DFT results

formula  symmetry  functional  elastic Debye temperature [K]
HTeY  #194  optPBE-vdW  357.9